* In-Ga-O in the amorphous phase (In:Ga at. ratio 1:2), O atom (bonded to 3 In and 1 Ga; 3.71 Å from the defect) at interstitial H (charge -1; as a hydroxyl; nearest metals Ga at 2.3 Å, Ga at 2.5 Å, In at 2.5 Å, Ga at 2.9 Å and In at 3.0 Å): LAK on r2SCAN geometries (remark: such values missed their lab check; a learned potential made the glass; metals trap two of the electrons, and in HSE06 such forms are almost never as stable as charge +1; includes a lasting rearrangement of the glass) ¹⁷O quadrupole coupling C_Q (eQV_zz/h) -1.58 MHz
* Ga-Zn-O in the amorphous phase (Ga:Zn at. ratio 1:5), O atom (bonded to 1 Ga and 3 Zn; 2.95 Å from the defect) at an O vacancy (charge +2; the missing O was bonded to 1 Ga and 3 Zn; nearest metals Zn at 2.3 Å, Zn at 2.4 Å, Zn at 2.5 Å, Ga at 3.1 Å and Zn at 3.4 Å): LAK on r2SCAN geometries (remark: such values missed their lab check; a learned potential made the glass; includes a lasting rearrangement of the glass) ¹⁷O quadrupole coupling C_Q (eQV_zz/h) 4.17 MHz
* amorphous Ga2O3, O atom (bonded to 2 Ga; to 3 Ga without the defect; 3.41 Å from the defect) at an O vacancy (charge 0; the missing O was bonded to 4 Ga; nearest metals Ga at 1.2 Å, Ga at 1.7 Å, Ga at 2.2 Å, Ga at 2.5 Å and Ga at 3.5 Å): DFT-r2SCAN (remark: such values missed their lab check; a learned potential made the glass) ¹⁷O quadrupole coupling C_Q (eQV_zz/h) 5.26 MHz, asymmetry ηQ of the quadrupole coupling tensor 0.18
* Ga-Zn-O in the amorphous phase (Ga:Zn at. ratio 1:2), O atom (bonded to 1 Ga and 3 Zn at 1.84 to 2.14 Å), defect-free quenched configuration #6: HSE06 on r2SCAN geometries (remark: such values missed their lab check; a learned potential made the glass) ¹⁷O quadrupole coupling C_Q (eQV_zz/h) 2.56 MHz
* In-Ga-O in the amorphous phase (In:Ga at. ratio 1:5), O atom (bonded to 3 Ga; 3.41 Å from the defect) at interstitial H (charge +1; as a hydroxyl; nearest metals Ga at 2.2 Å, Ga at 2.5 Å, In at 2.6 Å, Ga at 2.8 Å and Ga at 3.0 Å): HSE06 on r2SCAN geometries (remark: such values missed their lab check; a learned potential made the glass) ¹⁷O quadrupole coupling C_Q (eQV_zz/h) 4.92 MHz
* amorphous In-Ga-Zn oxide (In:Ga:Zn = 1:1:2), O atom (bonded to 1 Ga and 2 Zn; 2.82 Å from the defect) at interstitial H (charge -1; as H on metal; nearest metals Zn at 1.6 Å, Zn at 1.9 Å, Ga at 2.5 Å, Zn at 2.6 Å and Ga at 3.0 Å): DFT-r2SCAN (remark: such values missed their lab check; a learned potential made the glass; usually not the lowest form at this charge) ¹⁷O quadrupole coupling C_Q (eQV_zz/h) -3.07 MHz, asymmetry ηQ of the quadrupole coupling tensor 0.89
* In-Zn-O in the amorphous phase (In:Zn at. ratio 1:3), O atom (bonded to 4 Zn; 3.06 Å from the defect) at interstitial H (charge -1; as H on metal; nearest metals Zn at 1.6 Å, In at 1.9 Å, Zn at 2.4 Å, Zn at 3.1 Å and Zn at 3.4 Å): LAK on r2SCAN geometries (remark: such values missed their lab check; a learned potential made the glass; usually not the lowest form at this charge) ¹⁷O quadrupole coupling C_Q (eQV_zz/h) 1.30 MHz
* Ga-Zn-O in the amorphous phase (Ga:Zn at. ratio 5:1), O atom (bonded to 3 Ga at 1.81 to 1.96 Å), defect-free quenched configuration #4: DFT-r2SCAN (remark: such values missed their lab check; a learned potential made the glass) ¹⁷O quadrupole coupling C_Q (eQV_zz/h) 5.20 MHz, asymmetry ηQ of the quadrupole coupling tensor 0.35
* amorphous phase of In-Ga-Zn-O with 4:1:1 cation stoichiometry, O atom (bonded to 2 In and 1 Ga at 1.81 to 2.22 Å), defect-free quenched configuration #5: HSE06 on r2SCAN geometries (remark: such values missed their lab check; a learned potential made the glass) ¹⁷O quadrupole coupling C_Q (eQV_zz/h) 4.62 MHz
* amorphous phase of In-Ga-Zn-O with 2:3:1 cation stoichiometry, O atom (bonded to 1 In and 2 Ga; 3.60 Å from the defect) at an O vacancy (charge +2; the missing O was bonded to 1 In and 2 Ga; nearest metals In at 2.0 Å, Ga at 2.3 Å, Ga at 2.5 Å, Ga at 3.5 Å and Ga at 3.7 Å): LAK on r2SCAN geometries (remark: such values missed their lab check; a learned potential made the glass; includes a lasting rearrangement of the glass) ¹⁷O quadrupole coupling C_Q (eQV_zz/h) 3.95 MHz
* amorphous Ga-Zn oxide (Ga:Zn = 2:1), O atom (bonded to 2 Ga and 1 Zn; 2.96 Å from the defect) at interstitial H (charge -1; as a hydroxyl; nearest metals Ga at 2.4 Å, Ga at 2.4 Å, Ga at 2.7 Å, Zn at 2.8 Å and Ga at 3.1 Å): HSE06 on r2SCAN geometries (remark: such values missed their lab check; a learned potential made the glass; metals trap two of the electrons; includes a lasting rearrangement of the glass) ¹⁷O quadrupole coupling C_Q (eQV_zz/h) 5.92 MHz
* amorphous In-Ga-Zn oxide (In:Ga:Zn = 1:3:2), O atom (bonded to 2 Ga and 1 Zn; 3.35 Å from the defect) at an O vacancy (charge +2; the missing O was bonded to 2 In and 1 Ga; nearest metals In at 2.2 Å, Ga at 2.8 Å, In at 3.0 Å, Zn at 3.2 Å and Ga at 3.3 Å): LAK on r2SCAN geometries (remark: such values missed their lab check; a learned potential made the glass) ¹⁷O quadrupole coupling C_Q (eQV_zz/h) 4.77 MHz
* In-Zn-O in the amorphous phase (In:Zn at. ratio 5:1), O atom (bonded to 4 In at 2.10 to 2.22 Å), defect-free quenched configuration #4: DFT-r2SCAN (remark: such values missed their lab check; a learned potential made the glass; the sign means little, as η is near 1) ¹⁷O quadrupole coupling C_Q (eQV_zz/h) 1.69 MHz, asymmetry ηQ of the quadrupole coupling tensor 0.96
* amorphous phase of In-Ga-Zn-O with 1:4:1 cation stoichiometry, O atom (bonded to 3 Ga and 1 Zn at 1.87 to 2.17 Å), defect-free quenched configuration #7: HSE06 on r2SCAN geometries (remark: such values missed their lab check; a learned potential made the glass) ¹⁷O quadrupole coupling C_Q (eQV_zz/h) -3.18 MHz
* amorphous phase of In-Ga-Zn-O with 3:2:1 cation stoichiometry, O atom (bonded to 1 In, 1 Ga and 1 Zn at 1.84 to 2.06 Å), defect-free quenched configuration #8: HSE06 on r2SCAN geometries (remark: such values missed their lab check; a learned potential made the glass) ¹⁷O quadrupole coupling C_Q (eQV_zz/h) -3.27 MHz
* melt-quenched amorphous InGaZnO4 (quench rate 3 K/ps), O atom (bonded to 2 Ga and 1 Zn; 2.28 Å from the defect) at an O vacancy with one H 2.4 Å away (charge -1; as H on metal; the missing O was bonded to 2 Ga and 1 Zn; the metals nearest to the vacant site are Zn at 1.4 Å, Ga at 1.4 Å, Ga at 2.0 Å, Zn at 3.4 Å and Zn at 3.7 Å): LAK on r2SCAN geometries (remark: such values missed their lab check; a learned potential made the glass; it may ionize in a larger cell; metals trap two of the electrons, and in HSE06 such forms are almost never as stable as charge +1) ¹⁷O quadrupole coupling C_Q (eQV_zz/h) -6.12 MHz
* amorphous In-Zn oxide (In:Zn = 2:1), O atom (bonded to 3 In and 1 Zn; 2.84 Å from the defect) at two interstitial H from a split H2 (charge 0; as one H on metal and a hydroxyl; the metals nearest to either H are Zn at 1.6 Å, Zn at 1.7 Å, In at 2.6 Å, Zn at 2.6 Å and In at 2.6 Å): HSE06 on r2SCAN geometries (remark: such values missed their lab check; a learned potential made the glass) ¹⁷O quadrupole coupling C_Q (eQV_zz/h) -3.34 MHz
* In-Ga-O in the amorphous phase (In:Ga at. ratio 2:1), O atom (bonded to 2 In and 1 Ga at 1.82 to 2.12 Å), defect-free quenched configuration #3: DFT-r2SCAN (remark: such values missed their lab check; a learned potential made the glass) ¹⁷O quadrupole coupling C_Q (eQV_zz/h) 5.84 MHz, asymmetry ηQ of the quadrupole coupling tensor 0.22
* In-Zn-O in the amorphous phase (In:Zn at. ratio 1:2), O atom (bonded to 1 In and 3 Zn at 1.95 to 2.09 Å), defect-free quenched configuration #4: HSE06 on r2SCAN geometries (remark: such values missed their lab check; a learned potential made the glass) ¹⁷O quadrupole coupling C_Q (eQV_zz/h) 1.11 MHz
* amorphous In-Ga-Zn oxide (In:Ga:Zn = 3:1:1), O atom (bonded to 2 In, 1 Ga and 1 Zn; 3.41 Å from the defect) at interstitial H (charge -1; as H on metal; nearest metals In at 1.8 Å, In at 1.9 Å, In at 3.1 Å, In at 3.3 Å and Ga at 3.4 Å): LAK on r2SCAN geometries (remark: such values missed their lab check; a learned potential made the glass; usually not the lowest form at this charge) ¹⁷O quadrupole coupling C_Q (eQV_zz/h) -2.12 MHz
* amorphous In-Ga-Zn oxide (In:Ga:Zn = 2:1:2), O atom (bonded to 3 In and 1 Ga at 2.01 to 2.23 Å), defect-free, quenched sample 6: HSE06 on r2SCAN geometries (remark: such values missed their lab check; a learned potential made the glass) ¹⁷O quadrupole coupling C_Q (eQV_zz/h) 1.91 MHz
* amorphous phase of In-Ga-Zn-O with 5:1:3 cation stoichiometry, O atom (bonded to 3 In and 1 Zn; 3.01 Å from the defect) at an O vacancy (charge +2; the missing O was bonded to 2 In and 2 Zn; nearest metals In at 2.1 Å, Zn at 2.2 Å, In at 2.6 Å, Zn at 2.8 Å and In at 3.4 Å): HSE06 on r2SCAN geometries (remark: such values missed their lab check; a learned potential made the glass) ¹⁷O quadrupole coupling C_Q (eQV_zz/h) 1.39 MHz
* amorphous In-Ga-Zn oxide (In:Ga:Zn = 10:1:1), O atom (bonded to 3 In and 1 Zn; 3.37 Å from the defect) at an O vacancy (charge 0; the missing O was bonded to 3 In and 1 Zn; nearest metals In at 2.1 Å, In at 2.1 Å, Zn at 2.6 Å, In at 2.9 Å and Zn at 3.7 Å): HSE06 on r2SCAN geometries (remark: such values missed their lab check; a learned potential made the glass) ¹⁷O quadrupole coupling C_Q (eQV_zz/h) 3.27 MHz
* In-Ga-O in the amorphous phase (In:Ga at. ratio 3:1), O atom (bonded to 3 In; to 4 In without the defect; 2.44 Å from the defect) at an O vacancy (charge 0; the missing O was bonded to 3 In; nearest metals In at 1.6 Å, In at 1.8 Å, In at 2.3 Å, Ga at 3.6 Å and In at 3.8 Å): LAK on r2SCAN geometries (remark: such values missed their lab check; a learned potential made the glass) ¹⁷O quadrupole coupling C_Q (eQV_zz/h) 4.21 MHz